Simulation summary

tetragonal Mg₃Pt₂Au (space group P4/mmm), +1.5% (110) biaxial strain, out-of-plane dimension fixed by PET-OMAD-S (machine-learned potential) => strain energy 5.264 meV per atom, average in-plane stress (σ_xx + σ_yy)/2 (tensile > 0) 3.404 GPa
rhombohedral SrMgSe₂ (space group R-3m), +0.5% (0001) biaxial strain by PBEsol => strain energy 0.346 meV per atom, average in-plane stress (σ_xx + σ_yy)/2 (tensile > 0) 0.483 GPa
AlBN2 (space group Pm), +1.5% biaxial strain in the (100) plane by rev-vdW-DF2 => strain energy 3.637 meV per atom, average in-plane stress (σ_xx + σ_yy)/2 (tensile > 0) 4.006 GPa
GaSb (gallium antimonide), +1.2% (111) biaxial strain by PBEsol => strain energy 2.115 meV per atom, average in-plane stress (σ_xx + σ_yy)/2 (tensile > 0) 1.298 GPa
rhombohedral Ga₃AlBP₅ (space group R3m), -1.5% uniaxial deformation along [11-20] by r²SCAN => strain energy 1.985 meV per atom, applied uniaxial stress (σ > 0 for tension) -2.300 GPa
hexagonal CuCNS (space group P6₃mc), +1% (10-10) biaxial strain, out-of-plane dimension fixed by MACE-MPA-0 (machine-learned potential) => strain energy 1.728 meV per atom, average in-plane stress (σ_xx + σ_yy)/2 (tensile > 0) 1.505 GPa
orthorhombic NbPt (space group Pmma), applied [010]–[001] shear of +5.4% by PET-OMat-S (machine-learned potential) => strain energy 10.20 meV per atom, shear stress 3.181 GPa
Al3GaC2O2 (space group Fmm2), +1.6% uniaxial strain along [010], other dimensions held by SCAN+rVV10 => strain energy 2.573 meV per atom, applied uniaxial stress (σ > 0 for tension) 4.626 GPa
monoclinic Ta₃Nb₃As₃Sb₂P (space group C2), -0.75% (001) biaxial strain by r2SCAN+SOC => strain energy 2.467 meV per atom, average in-plane stress (σ_xx + σ_yy)/2 (tensile > 0) -2.900 GPa
monoclinic Na₂LaScSeS₃ (space group Pm), +2% (010) biaxial strain by r2SCAN+rVV10 => strain energy 5.461 meV per atom, average in-plane stress (σ_xx + σ_yy)/2 (tensile > 0) 1.827 GPa
Pb3CdSe4 (space group C2/m), -2.25% biaxial strain in the (010) plane by SevenNet-0 (machine-learned potential) => strain energy 6.584 meV per atom, average in-plane stress (σ_xx + σ_yy)/2 (tensile > 0) -1.732 GPa
rhombohedral ordered Sc₀.₆Al₀.₄N (space group R-3m), +3% (0001) biaxial strain, out-of-plane dimension fixed by PBEsol => strain energy 30.79 meV per atom, average in-plane stress (σ_xx + σ_yy)/2 (tensile > 0) 15.40 GPa
LaTaO4 (space group Cmc21), +1.5% biaxial strain in the (100) plane by PET-MAD-S 1.6 (machine-learned potential) => strain energy 4.079 meV per atom, average in-plane stress (σ_xx + σ_yy)/2 (tensile > 0) 3.091 GPa
orthorhombic SiC (silicon carbide) (space group Cmmm), +1.6% (001) biaxial strain, out-of-plane dimension fixed by SCAN+rVV10 => strain energy 6.740 meV per atom, average in-plane stress (σ_xx + σ_yy)/2 (tensile > 0) 4.645 GPa
delta-GaSe (space group P63mc), +2% uniaxial strain along [11-20], other dimensions held by r2SCAN+D3(BJ) => strain energy 3.054 meV per atom, applied uniaxial stress (σ > 0 for tension) 1.949 GPa
SrAl2Te4 (space group I422), -0.75% biaxial strain in the (001) plane by rVV10 => strain energy 0.642 meV per atom, average in-plane stress (σ_xx + σ_yy)/2 (tensile > 0) -0.403 GPa
orthorhombic Sr₂SnO₄ (strontium orthostannate) (space group Cmce), -1% (100) biaxial strain by r²SCAN => strain energy 2.335 meV per atom, average in-plane stress (σ_xx + σ_yy)/2 (tensile > 0) -2.569 GPa
Mg2Zn3S4Te (space group R3m), +0.75% biaxial strain in the (0001) plane by PBEsol => strain energy 0.883 meV per atom, average in-plane stress (σ_xx + σ_yy)/2 (tensile > 0) 0.843 GPa
rhombohedral Cd₂Fe₃Si (space group R-3m), +2.4% (0001) biaxial strain by vdW-DF-cx (remark: doubtful) => strain energy 12.74 meV per atom
CsIrTe2 (space group R-3m), +2.25% uniaxial strain along [0001] by r2SCAN+D3(BJ)-ATM => strain energy 2.440 meV per atom, applied uniaxial stress (σ > 0 for tension) 1.135 GPa
rhombohedral CsNa₂BiBr₆ (space group R3), +2.4% (0001) biaxial strain by PBEsol => strain energy 2.561 meV per atom, average in-plane stress (σ_xx + σ_yy)/2 (tensile > 0) 0.475 GPa
B1 zinc selenide, +3% (001) biaxial strain, out-of-plane dimension fixed by PET-OMat-S (machine-learned potential) => strain energy 16.34 meV per atom, average in-plane stress (σ_xx + σ_yy)/2 (tensile > 0) 3.729 GPa
triclinic CuSnF₆ (space group P-1), -3% uniaxial deformation along [010] by CHGNet 0.3.0 (machine-learned potential) => strain energy 0.968 meV per atom, applied uniaxial stress (σ > 0 for tension) -0.727 GPa
Ca2CuO3 (space group Immm), -2% biaxial strain in the (100) plane by CHGNet 0.3.0 (machine-learned potential) => strain energy 8.858 meV per atom, average in-plane stress (σ_xx + σ_yy)/2 (tensile > 0) -5.642 GPa
orthorhombic K₃Na₆As₂P (space group Immm), -3% (010) biaxial strain by PBEsol => strain energy 5.973 meV per atom, average in-plane stress (σ_xx + σ_yy)/2 (tensile > 0) -1.378 GPa
trigonal Li₃YSc₂S₃Te₃ (space group P31m), +0.8% (10-10) biaxial strain by r²SCAN => strain energy 0.842 meV per atom, average in-plane stress (σ_xx + σ_yy)/2 (tensile > 0) 0.675 GPa
rutile-type ruthenium dioxide, +1% (110) biaxial strain by GFN1-xTB (tight binding) => strain energy 2.134 meV per atom, average in-plane stress (σ_xx + σ_yy)/2 (tensile > 0) 3.178 GPa
tetragonal ScMnAsO (space group P4/nmm), +1% (001) biaxial strain by CHGNet 0.3.0 (machine-learned potential) => strain energy 1.402 meV per atom, average in-plane stress (σ_xx + σ_yy)/2 (tensile > 0) 1.367 GPa
L12 Ag₃In, applied [001]–[110] shear of +2.25% by r2SCAN-L (remark: doubtful) => strain energy 0.082 meV per atom
monoclinic CaWO₄ (calcium tungstate) (space group P2/c), +0.8% (100) biaxial strain by vdW-DF-cx => strain energy 0.905 meV per atom, average in-plane stress (σ_xx + σ_yy)/2 (tensile > 0) 1.436 GPa
orthorhombic HfO₂ (hafnium oxide) (space group Pca2₁), -1.5% uniaxial deformation along [001] by PET-MAD-S 1.6 (machine-learned potential) => strain energy 3.021 meV per atom, applied uniaxial stress (σ > 0 for tension) -5.573 GPa
MgHg4S4Se (space group R3m), +1.6% biaxial strain in the (0001) plane, other dimensions held by PBEsol => strain energy 5.222 meV per atom, average in-plane stress (σ_xx + σ_yy)/2 (tensile > 0) 1.986 GPa